With DFT (LDA), we obtain for a (10-10)-oriented surface of ZrMo2N3 in P6322, hexagonal (4.3 Å thick film) a work function of 3.5 eV.